F segregant at the N-terminated Ir(111)/TiN(111) coincidence interface (most stable site, one solute atom per 1.02 nm², matched at 16:13 surface cells, rotated by 13.9°, TiN strained by 0.8% and 0.8%) was studied in DFT-r2SCAN (remark: an idealized interface, with no sites tried inside the TiN), where its smallest F-Ir spacing around the F solute equals 1.95 Å, its smallest F-N spacing around the F solute equals 2.31 Å, its Bader partial charge of the F impurity atom equals -0.63 e and its V_Voronoi of the F solute equals 19.9 Å³.